First-principles data

When the reaction O-MoCl4* + HCOOH → O-MoCl3(O2CH)* + HCl (co-reactant's ligand exchange; following O-H* + MoCl5 → O-MoCl4* + HCl; the grafted Mo is bonded to one O of the surface) on α-cristobalite SiO2(101) with 4.9 single silanols per nm² (1.63 nm² cell) is calculated with RPBE//r2SCAN+rVV10 (remark: not checked against measurements), the ΔE_ads before reaction (negative if bound) is -0.13 eV, the reaction energy ΔE, separated reactants → separated products is 0.19 eV and the reaction energy to the adsorbed product state, referenced to the separated reactants, before desorption is 0.68 eV. We ran HSE06-D3(BJ)//r2SCAN+rVV10 on the reaction O-[C3H9Si]* + MoCl5 → O-MoCl4* + [C3H9Si]Cl at a full inhibitor layer of (dimethylamino)trimethylsilane (bound by SiMe3(NMe2) + H* → SiC3H9* + C2H7N; 2.8 per nm²) on Cu2O(100) with 5.6 bridging OH per nm² (a model of copper's native oxide) (1.43 nm² cell) (remark: not checked against measurements; its electronic state is in doubt) and found that its overall reaction energy, separated reactants to separated products is -1.35 eV. We ran r²SCAN on tetragonal (P42/nmc) Hf0.5Zr0.5O2 (clamped to the polar phase's (011) plane at -1% biaxial strain, in its own lowest orientation, one quasi-random Hf16Zr16O64 cell) (remark: not checked against measurements) and found that its computed band-gap energy is 4.81 eV. We ran CCSD(T)//ωB97X-D3(BJ) on the gas-phase dissociative ionization e⁻ + BCl2(NH2) → BCl2⁺ + NH2 + 2 e⁻ (remark: not checked against measurements) and found that its thermochemical threshold at 0 K is 13.09 eV. When Pt_Si in diamond cubic Si (space group Fd-3m, No. 227) (net spin 1 μB at charge +1 and 0 μB at charge 0) is calculated with r²SCAN (remark: the spin is unsure; the carrier changes its orbital on the way; such barriers missed their lab check, and real ones can be far lower), the Marcus-theory energy barrier to hole capture, initial charge 0 is 0.01 eV. We ran r2SCAN + T-matrix and Boltzmann transport on B on Ga's site in alpha-Ga2O3 (space group R-3c) (neutral, B relaxed off the site, 1e20 defects/cm³) (remark: this method missed its lab check; the change in the bonds probably reaches beyond the atoms calculated) and found that its κ_lat perpendicular to c at room temperature is 13.6 W m⁻¹ K⁻¹ and its lattice contribution to the thermal conductivity in the c direction at room temperature is 14.2 W m⁻¹ K⁻¹. When the gas-phase reaction SiH3Cl → SiH3 + Cl is calculated with CCSD(T)//PBE0-D3(BJ) (remark: not checked against measurements), the enthalpy change for the reaction at 298 K is 447.8 kJ mol⁻¹. We ran dielectric-dependent range-separated hybrid r2SCAN on Cr on W's site beside O on Se's site in free-standing monolayer 2H-WSe2 and found that its favored charge state with the Fermi energy at the gap centre is 0.00 e, its highest stable charge state is 0.00 e and its lower end of the range of stable charges is -1 e. When α-PbO2-type TiO2 with 2 Bi for Ti and 1 O vacancy in 8 formula units (lowest arrangement found, stress-free, space group P1) is calculated with r2SCAN+rVV10 (remark: not checked against measurements; the α-PbO2-type cell is probably only metastable; the α-PbO2-type cell is partly reconstructed; the α-PbO2-type cell's phonons weren't tested), the shortest unit-cell edge is 4.743 Å, the intermediate lattice parameter is 5.157 Å, the length of the longest unit-cell vector is 5.546 Å, the cell volume divided by the number of formula units is 33.85 Å3 and the maximum deviation of the atoms from their ideal crystallographic positions is 0.84 Å. When Ga vacancy near the pseudomorphic Al0.5Ga0.5N/GaN(0001) interface (6.0 Å into the Al0.5Ga0.5N from interface 2, the N face, (000-1), of GaN against Al0.5Ga0.5N, at a site bonded to 4 N) is calculated with TASK (remark: one site in one model; the defect moves or rebonds away from this site; a broken-symmetry spin state; the same calculation in HSE06 missed its lab check), the effective correlation energy U (negative for negative-U behavior), charge state +2 is -1.04 eV and the effective correlation energy U (negative for negative-U behavior), charge state +1 is 0.59 eV. We ran ωB97M-V/C-PCM//B3LYP-D4 on aqueous Si-N scission with the HF/H3O⁺ pair as the etchant (Si(CH3)(OH)2-NHSiH3 cluster for SiCN) (3 further explicit waters, etchant at 1 mol/L, its parts already together, associative path) (remark: this method missed its lab check; in ωB97M-V/SMD it lies below a neighboring minimum, so is no barrier from that side) and found that its ΔG of TS2 vs. separated reactants (H transfer, 25 °C) is -13.8 kJ mol⁻¹ and its TS3 free energy vs. free reactants (H transfer with Si-N bond rupture, 25 °C) is -16.6 kJ mol⁻¹. We ran CCSD(T)//ωB97X-D3(BJ) on the gas-phase dissociative ionization e⁻ + POBr3 → POBr2 + Br⁺ + 2 e⁻ (remark: not checked against measurements) and found that its thermochemical threshold at 0 K is 14.46 eV. We ran LAK on r2SCAN geometries on a Zn atom (neighbours O at 1.87, 2.00 and 2.12 Å; H at 1.64 Å; nearest metal Ga at 2.95 Å; 1.64 Å from the defect) at interstitial H (charge -1; as H on metal; nearest metals Zn at 1.6 Å, In at 2.1 Å, Ga at 2.3 Å, Ga at 2.9 Å and Ga at 3.0 Å) in amorphous InGaZnO4 cooled from the melt at 270 K/ps (remark: such values missed their lab check; a learned potential made the glass; usually not the lowest form at this charge) and found that its C_Q(⁶⁷Zn) is 25.6 MHz and its ηQ is 0.66. We ran HSE06 on Li2AuSn (space group F-43m) (r2SCAN structure) and found that its mean Fermi velocity vF is 12.5 ×10⁵ m/s. We ran transition-state theory on r2SCAN+rVV10 on the reaction GeH4(g) → GeH3* + H* (dissociative adsorption) at the two atoms of one dimer (bare Si and bare Si) on clean Si(001)-2×1 with one P atom at the nearest top-layer site of the same type, not bonded to the site (2.36 nm² cell) (remark: this method missed its lab check on barriers) and found that its log10(rate/s⁻¹) per free site from the gas at 1 Torr, 400 °C is 3.0, its log10(rate/s⁻¹) per free site from the gas at 1 Torr, 600 °C is 3.0, its log10(rate/s⁻¹) per free site from the gas at 1 Torr, 800 °C is 3.0, its log10(rate/s⁻¹) per free site from the gas at 1 Torr, 1000 °C is 3.1, its base-10 logarithm of the rate constant (s⁻¹) at 400 °C, with the adsorbed state as the initial state is 9.9 and its base-10 logarithm of the rate constant (s⁻¹) at 600 °C, with the adsorbed state as the initial state is 10.4. We ran transition-state theory on optB88-vdW//r2SCAN+rVV10 on the reaction NMe3 → C3H8N* + H* (by C-H scission; NMe3 = trimethylamine) on bare Mo(110) (1.12 nm² cell, gas at 10 Pa) (remark: r2SCAN+rVV10 missed its lab check on sticking probabilities) and found that its Arrhenius activation energy of the surface reaction starting from the adsorbed state at 250 °C is 0.53 eV, its log10(k/s⁻¹) from the adsorbed state at 250 °C is 7.4, its log10 of the backward rate constant (s⁻¹) at 250 °C is 0.9 and its base-10 logarithm of the reactive sticking coefficient, 250 °C is 0.0. We ran HSE06 on amorphous Ga-Zn-O (Ga:Zn = 5:1) containing one interstitial N2 molecule (at a site beside a void where it rests at charge 0 as an N2 molecule, with N bonded to no metal, and N bonded to no metal, Fermi level at the conduction band minimum, against N2 gas) (remark: a learned potential made the glass; not checked against measurements; without dispersion; one site in one model) and found that its ΔEf (charge 0) is 1.52 eV. We ran r2SCAN-D4//ωB97X-D3(BJ) on gaseous CF2=CFCH=CH2 (name: 1,1,2-trifluoro-1,3-butadiene) (remark: not checked against measurements) and found that its anion vertical electron detachment energy (VEDE) is 1.12 eV. When an isolated pair of neutral Se and Cs atoms (lowest electronic state found) is calculated with scalar-relativistic r2SCAN, the E_HOMO at R = 0.7 Å is -3.77 eV, the E_HOMO at R = 0.8 Å is -2.96 eV, the E_HOMO at R = 0.9 Å is -2.66 eV, the E_HOMO at R = 1 Å is -2.35 eV, the E_HOMO at R = 1.1 Å is -2.01 eV and the E_HOMO at R = 1.2 Å is -1.71 eV. When the gas-phase dissociative electron attachment e⁻ + SbPhCl2 → SbPhCl⁻ + Cl is calculated with B2GP-PLYP-D3(BJ)//ωB97X-D3(BJ) (remark: not checked against measurements), the thermochemical threshold at 0 K is 1.69 eV. When gas-phase silyl group transfer between ZnCl2 and Si2H6 producing Zn(SiH3)Cl and SiH3Cl is calculated with ωB97M-V//ωB97X-D3(BJ) (remark: not checked against measurements), the molar reaction enthalpy ΔrH at T = 298 K is -8.9 kJ mol⁻¹, the reaction free energy ΔG at 100 °C and 1 bar is -13.3 kJ mol⁻¹, the reaction free energy ΔG at 200 °C and 1 bar is -14.2 kJ mol⁻¹, the reaction free energy ΔG at 300 °C and 1 bar is -15.0 kJ mol⁻¹ and the reaction free energy ΔG at 400 °C and 1 bar is -15.6 kJ mol⁻¹. We ran r2SCAN with HSE06 band edges on Cr_Al in Al3 N4 Y1 (space group Cm, No. 8) (an ordered alloy, on the 2a site with 4 N neighbours at a mean 1.95 Å) (remark: such peaks were too low in GaN; this method missed its lab check on levels) and found that its luminescence band maximum for radiative capture of a hole by the defect with charge 0 is 1.37 eV. When a water molecule taken up intact or as two OH groups by an amorphous oxide of indium, gallium and zinc in the atomic ratio 2:1:2 (at a site beside a void where it rests at charge 0 as two hydroxyls, with O bonded to In at 2.19 Å, Zn at 2.24 Å, In at 2.28 Å, and O bonded to Zn at 2.07 Å, Zn at 2.15 Å, In at 2.23 Å) is calculated with HSE06 (relaxed in HSE06) (remark: a learned potential made the glass; not checked against measurements, and a related check on crystals missed; one site in one model), the E(2 OH) − E(intact molecule) is -0.06 eV. When MoOCl4 adsorbed on a full inhibitor layer of pyridine (bound by pyridine → C5H4N* + ½ H2; 4.5 per nm²) on pristine (100) surface of TiN (1.78 nm² cell) is calculated with transition-state theory on optB88-vdW//r2SCAN+rVV10 (remark: not checked against measurements; each molecule is taken to wait as the bound ion; the adsorbed precursor is ionized, so this holds only at about one per cell; with estimated vibrations), the Arrhenius E_des for intact molecular desorption at 400 °C is 2.41 eV, the log10 of the molecular desorption rate constant in s⁻¹ at 250 °C is -6.6, the log10 of the molecular desorption rate constant in s⁻¹ at 400 °C is -1.4 and the log10 of the molecular desorption rate constant in s⁻¹ at 550 °C is 1.8. We ran rev-vdW-DF2 on the reaction CCH2CHC* + O* → CCHCHC* + OH* on Ir(111) (remark: not checked against measurements) and found that its ΔE of reaction with adsorbates at infinite separation is 0.12 eV. We ran r²SCAN on an O atom (bonded to 3 In and 1 Zn; 2.43 Å from the defect) at an O vacancy (charge +2; the missing O was bonded to 3 In and 1 Zn; nearest metals In at 2.2 Å, In at 2.6 Å, Zn at 2.7 Å, In at 2.7 Å and In at 3.3 Å) in In-Ga-Zn oxide (amorphous, 2:1:1 metal atomic ratio) (remark: not checked against measurements; a learned potential made the glass; includes a lasting rearrangement of the glass; without the cell's charged background, about 0.2 eV higher per unit of positive charge; with the core hole its sign may differ) and found that its O 1s XPS binding energy shift (initial-state approximation) referenced to the mean of all O sites in the defect-free film is 0.44 eV and its initial-state ΔBE(O 1s) vs. the same atom without the defect is 0.86 eV. We ran r2SCAN-D4//PBE0-D3(BJ) on the gas-phase reaction TiCl3(NHMe) → TiCl3 + NHMe (remark: not checked against measurements) and found that its DH_298 (bond dissociation enthalpy) is 323.9 kJ mol⁻¹. When HfF2(OH)3(H2O)⁻ (aq) (octahedral, singlet) is calculated with B3LYP-D4/C-PCM with no outer waters, the largest harmonic vibrational wave number ν̃ is 3850 cm-1. We ran one-shot HSE06 on r2SCAN+rVV10 orbitals and geometries on an isolated slab with 6 metal-atom layers built from bulk P21/c HfO2 in the (-111) orientation (bare, doped with 2 Lu for Hf and 1 O vacancy per 44 Å² cell, dopants in the middle layers) (remark: not checked against measurements) and found that its solution energy (taking up bixbyite Lu2O3 and giving off monoclinic HfO2) is 0.689 eV per Lu. When an isolated slab with 5 metal-atom layers built from bulk P21/c HfO2 in the (-101) orientation (bare) is calculated with r2SCAN on r2SCAN+rVV10 geometries (remark: not checked against measurements), the E_surf (mean of both faces) is 1.61 J/m², the relative energy ΔE referenced to monoclinic P21/c bulk is 699.0 meV per cation and the magnitude of the vacuum potential step across the slab is 0.00 eV. When an O atom (bonded to 1 In and 3 Zn; 2.77 Å from the defect) at interstitial H (charge +1; as a hydroxyl; nearest metals Zn at 2.4 Å, Zn at 2.6 Å, Zn at 2.6 Å, In at 2.7 Å and Zn at 2.8 Å) in amorphous In-Zn-O with In:Zn = 1:2 is calculated with HSE06 on r2SCAN geometries (remark: such values missed their lab check; a learned potential made the glass), the C_Q (e²qQ/h) of ¹⁷O is 2.33 MHz. We ran transition-state theory on HSE06-D3(BJ)//r2SCAN+rVV10 on the reaction [C3H4F3S]* + MoO2Cl2 → Cl* + [C3H4F3S]MoO2Cl at a full inhibitor layer of CF3C2H4SH (bound by CF3C2H4SH + NH2* → C3H4SF3* + NH3; 3.4 per nm²), less one molecule per cell, on a-Si3N4 with 4.3 NH2/nm² and 4.3 NH/nm² (1.16 nm² cell, gas at 10 Pa) (remark: not checked against measurements; a higher saddle may lie on the way; a lower path may exist; an unconfirmed saddle; its edge-sharing tetrahedra may be unusually reactive; one patch of a glass that a learned potential made; the by-product is still bonded; the reference layer relaxed to a lower form; the slab has a lower form; with estimated vibrations) and found that its log10(net TOF / s⁻¹) at 250 °C, without competing reactions is -6.3, its log10(net TOF / s⁻¹) at 400 °C, without competing reactions is -5.1 and its log10(net TOF / s⁻¹) at 550 °C, without competing reactions is -4.4.